Computed values

PET-OMat-S (machine-learned potential) run on ZrMnPt₂ (100) (I4̄m2), 7.8 Å film finished: surface energy = 1.94 J m-2
DFT-HSE06 run on IrWO₅ (Amm2), F dopant on an O site (F_O) (next to 2 Ir and 1 W), 1 in 20 finished: electronic density of states near the Fermi level (within about 0.4 eV) = 0.165 states/eV per atom
r2SCAN+rVV10+SOC run on AuCuSi (110) (F4̄3m), 8.1 Å film (remark: doubtful) finished: electronic density of states near the Fermi level (within about 0.2 eV) = 0.268 states/eV per atom
SOGGA run on Ba₄Mg₅La (110) (P4/mmm), 5.9 Å film (remark: doubtful) finished: electronic density of states near the Fermi level (within about 0.2 eV) = 1.271 states/eV per atom
DFT-HSE06 run on RbZnInAs2 (C2/m), (100) surface, 6.7 Å film finished: calculated lowest direct bandgap = 0.929 eV
PET-OMAD-S (machine-learned potential) run on Sc5Sb4S (I4/mmm), (001) surface, 14.2 Å film finished: surface energy = 0.65 J m-2
r2SCAN+rVV10 run on NiTcBr₆ (P3̄1m), neutral Br self-interstitial (Brᵢ), 24-atom cell, from the pure elements finished: E_f = 1.30 eV
DFT-HSE06 run on LaPd₅Al₂ (100) (I4/mmm), 4.2 Å film (remark: doubtful) finished: electronic density of states near the Fermi level (within about 0.2 eV) = 0.446 states/eV per atom
HSEsol run on Y2Rh2Zn (C2/c), (100) surface, 9.5 Å film (remark: doubtful: it includes the strain energy of another functional's geometry) finished: surface energy = 1.47 J m-2
DFT-PBEsol run on SrW2O6 (C2/m) finished: electronic density of states near the Fermi level (within about 0.4 eV) = 0.010 states/eV per atom
BEEF-vdW run on Y2CuAl3 (P3m1), (11-20) surface, 8.9 Å film (remark: doubtful: it includes the strain energy of another functional's geometry) finished: surface energy = 1.41 J m-2
r2SCAN+rVV10 run on Ru4AuAl5 (P4/mmm), (101) surface, 8.9 Å film finished: E_vac − E_F = 3.91 eV
DFT-r2SCAN run on HfTa₃V₄C₈ (Pm), Nb dopant on a vanadium site (Nb_V) (site 2 of 4), 1 in 8 (remark: doubtful: two programs disagree under PBEsol) finished: substitutional energy = -0.26 eV
DFT-r2SCAN run on Mg2RhSn (P63/mmc), Ni substituting for Rh, 1 in 8 finished: electronic density of states near the Fermi level (within about 0.4 eV) = 0.325 states/eV per atom
OFR2 run on Fe₃Pt₂Ni₇ (P4̄m2), Co dopant on a Fe site (Co_Fe) (next to 8 Ni and 4 Pt), 16.7% Co finished: electronic density of states near the Fermi level (within about 0.4 eV) = 0.907 states/eV per atom, spin polarization near the Fermi level = -61.81 %, total spin magnetic moment of the cell = 28.28 μ_B, max. atomic spin moment m_s = 3.083 μ_B
MACE-MPA-0+D3(BJ) (machine-learned potential) run on cubic antiperovskite Ca3GeO (Pm-3m) finished: Voigt–Reuss–Hill shear modulus = 48.01 GPa, VRH-averaged elastic modulus E = 113.8 GPa, C11 = 118.6 GPa, C12 = 30.96 GPa, C44 = 51.02 GPa, Poisson's ratio from the Hill-averaged bulk and shear moduli = 0.185